Computed values

[HSE06] MnS [P4/nmm]: calculated band-gap energy = 2.99 eV
[HSE06] Cs3Eu2F9 [P-3m1]: calculated band-gap energy = 4.99 eV
[r²SCAN] Ca4P2Te [I-42d]: calculated band-gap energy = 2.03 eV
[r²SCAN] Fe2Ni9V [P-3m1]: calculated band-gap energy = 0.00 eV
[HSE06] AsGaGe2 [Pmn2_1]: calculated band-gap energy = 0.92 eV
[r²SCAN] CTi2Zr [Cmcm]: calculated band-gap energy = 0.00 eV
[HSE06] Au2BaO2 [I4_1/amd]: calculated band-gap energy = 2.62 eV
[HSE06] CaMg(BO3)F [Pnma]: calculated band-gap energy = 6.40 eV
[HSE06] orthorhombic CrI2: calculated band-gap energy = 2.46 eV
[HSE06] Al2W3N6 [P6322]: calculated band-gap energy = 1.16 eV
[r²SCAN] AgAlO4Zn2 [I-42m]: calculated band-gap energy = 0.77 eV
[HSE06] LiO4Re [P4_2/mnm]: calculated band-gap energy = 5.94 eV
[HSE06] As2Sr4Te [I-42d]: calculated band-gap energy = 2.22 eV
[r²SCAN] O5Ta2Zn [C2/c]: calculated band-gap energy = 0.45 eV
[r²SCAN] In5SrV3 [P-1]: calculated band-gap energy = 0.00 eV
[r²SCAN] Ca3GaLaSb4 [R3c]: calculated band-gap energy = 0.28 eV
[HSE06] Ba2Ru2O7 [Ima2]: calculated band-gap energy = 1.35 eV
[r²SCAN+rVV10] CaCr2Te4 [Fd-3m]: calculated band-gap energy = 0.67 eV
[r²SCAN] Fe6Zn [Fmmm]: calculated band-gap energy = 0.00 eV
[r²SCAN] Mn3TcTh2 [R-3m]: calculated band-gap energy = 0.00 eV
[r²SCAN+rVV10] 1T-S2V [P-3m1]: calculated band-gap energy = 0.00 eV
[r²SCAN+rVV10] BiCu(CO3)2 [P-1]: calculated band-gap energy = 1.14 eV
[r²SCAN] MoNi3Si3Tc2 [Pnma]: calculated band-gap energy = 0.00 eV
[HSE06] Ge2O6Si [Ibam]: calculated band-gap energy = 5.90 eV